When a sheet of ordered InSe0.75S0.25 (P2/m) (2-layer) is calculated with DFT-LDA, the electron effective mass m* is 0.17 m₀. We ran rVV10 on ordered Hf0.5Zr0.5SSe (Cm) (remark: doubtful) and found that its electron effective mass m* is 0.60 m₀. We ran DFT-LDA on NaCsPo (P4/nmm) and found that its electron effective mass m* is 0.16 m₀. When ordered Si0.75Ge0.25O2 (P21212) is calculated with DFT (PBEsol), the electron effective mass m* is 0.57 m₀. When NiSrH6 (R-3m) is calculated with r²SCAN+rVV10, the electron effective mass m* is 0.44 m₀. We ran DFT (PBEsol) on NiSiO3 (C2/c) (remark: doubtful) and found that its electron effective mass m* is 6.73 m₀. We ran WC on Ca4PbBa3Te8 (I4/mmm) and found that its electron effective mass m* is 0.39 m₀. When Na2Li2HfO4 (C2/m) is calculated with DFT (PBEsol), the electron effective mass m* is 0.55 m₀. We ran SCAN+rVV10 on Cu2ZnSiS3Se (Cm) and found that its electron effective mass m* is 0.20 m₀. When ordered CdTe0.5Se0.5 (P-4m2) is calculated with DFT-LDA, the electron effective mass m* is 0.04 m₀. When Sr3BaLiB3N6 (R-3m) is calculated with DFT (PBEsol), the electron effective mass m* is 0.37 m₀. When ordered Hf0.5Zr0.5Se2 (Pc) is calculated with LAK (remark: doubtful), the electron effective mass m* is 1.36 m₀.